First-principles data

At the r2SCAN+U + spin-orbit coupling level, valence-band holes in NiO2 (#166) (remark: The undoped crystal's own electrons and holes change the coefficient by 10 μV/K or more up to 10¹⁸ per cm³ at 900 K, and the second set's often at heavier doping and lower temperature too. Those values hang on the gap, and on giving electrons and holes the same relaxation time. HSE06 gives these bands a gap of 2.56 eV) shows a Seebeck coefficient α for a doping density of 1e+18/cm³ at 600 K of 850 uV/K, a Seebeck coefficient α for a doping density of 1e+19/cm³ at 600 K of 652 uV/K, a Seebeck coefficient α for a doping density of 1e+20/cm³ at 600 K of 454 uV/K and a Seebeck coefficient α for a doping density of 1e+21/cm³ at 600 K of 256 uV/K.

According to HSE06 + spin-orbit coupling, valence-band holes in double perovskite La2NaO6Ta has a Seebeck coefficient α for a doping density of 1e+18/cm³ at 600 K of 806 uV/K, a Seebeck coefficient α for a doping density of 1e+19/cm³ at 600 K of 608 uV/K, a Seebeck coefficient α for a doping density of 1e+20/cm³ at 600 K of 410 uV/K and a Seebeck coefficient α for a doping density of 1e+21/cm³ at 600 K of 211 uV/K.